HISS predicts that an As dangling bond (backed by two Ga and one As) near the interface of Al2O3 on As-terminated GaAs(001) (1.6 Å into the GaAs from interface 2, the lower As-terminated (001) face of GaAs against Al2O3, total charge 0, reaction: As-H + H′2 → As-H′ + HH′) (remark: one path at one site in one model; an end point may not be fully relaxed; the path dips below its end; not checked against measurements) has an energy of the final state relative to the neutral passivated site alone and H2 in the gas of 0.23 eV.